Calculated properties

Formula  System  Theory  Remark  Result
Be-substituted AlP (F-43m, 3.12% Be occupancy on the Al site, 7.6×10²⁰ cm⁻³)  regularly spaced neutral dopants, constrained to the pristine r2SCAN cell, no SO coupling  r2SCAN  not checked against measurements  number of mobile holes per impurity atom 1
InAlP2 (P-4m2) with 3.12% of the P sites occupied by C (6.8×10²⁰ cm⁻³)  ordered alloy, neutral dopants in a periodic supercell, undoped r2SCAN lattice parameters, without SOC  HSE06 on r²SCAN geometries  not checked against measurements  number of mobile holes per impurity atom 1; computed bandgap of the undoped material 2.266 eV
BAs (F-43m) with C on 6.25% of the As sites (2.3×10²¹ cm⁻³)  periodic array of neutral dopants, at the undoped r2SCAN lattice, no spin-orbit coupling  HSE06 on r²SCAN geometries  not checked against measurements  number of mobile holes per impurity atom 1; computed bandgap of the undoped material 1.825 eV
ZnTe (F-43m) with P on 3.12% of the Te sites (5.6×10²⁰ cm⁻³)  periodic array of neutral dopants, at the undoped r2SCAN+rVV10 lattice, no spin-orbit coupling  LAK on r²SCAN geometries  not checked against measurements  number of mobile holes per impurity atom 1
C-substituted InSb (F-43m, 6.25% C occupancy on the Sb site, 9.0×10²⁰ cm⁻³)  neutral dopants in a periodic supercell, lattice constants fixed at the undoped r2SCAN+rVV10 values, without SOC  r2SCAN  not checked against measurements  number of mobile holes per impurity atom 1
F-43m AlP with [Cd_Al] = 1.5×10²¹ cm⁻³ (6.25% of Al sites)  regularly spaced neutral dopants, constrained to the pristine r2SCAN cell, no SO coupling  HSE06 on r²SCAN geometries  not checked against measurements  number of mobile holes per impurity atom 1; computed bandgap of the undoped material 2.284 eV
Ge-substituted GaSb (F-43m, 3.12% Ge occupancy on the Sb site, 5.5×10²⁰ cm⁻³)  neutral dopants in a periodic supercell, lattice constants fixed at the undoped r2SCAN+rVV10 values, without SOC  r2SCAN  not checked against measurements  number of mobile holes per impurity atom 1
Sb-substituted CdTe (F-43m, 3.12% Sb occupancy on the Te site, 4.5×10²⁰ cm⁻³)  neutral dopants in a periodic supercell, lattice constants fixed at the undoped r2SCAN+rVV10 values, without SOC  r2SCAN  not checked against measurements  number of mobile holes per impurity atom 1
BAs (F-43m) with Ge on 1.56% of the As sites (5.7×10²⁰ cm⁻³)  periodic array of neutral dopants, at the undoped r2SCAN lattice, no spin-orbit coupling  TASK on r²SCAN geometries  not checked against measurements  number of mobile holes per impurity atom 1
magnesium-doped cubic BN (space group F-43m), 6.25% B-site substitution, 5.3×10²¹ cm⁻³  regularly spaced neutral dopants, constrained to the pristine r2SCAN cell, no SO coupling  LAK on r²SCAN geometries  not checked against measurements  number of mobile holes per impurity atom 1
InSb (F-43m) with Sn on 3.12% of the Sb sites (4.5×10²⁰ cm⁻³)  periodic array of neutral dopants, at the undoped r2SCAN+rVV10 lattice, no spin-orbit coupling  r2SCAN  not checked against measurements  number of mobile holes per impurity atom 1
P-4m2 GaAlAs2 with 3.4×10²⁰ Zn atoms/cm³ occupying 3.12% of the Al positions  ordered alloy, neutral dopants in a periodic supercell, undoped r2SCAN lattice parameters, without SOC  TASK on r²SCAN geometries  not checked against measurements  number of mobile holes per impurity atom 1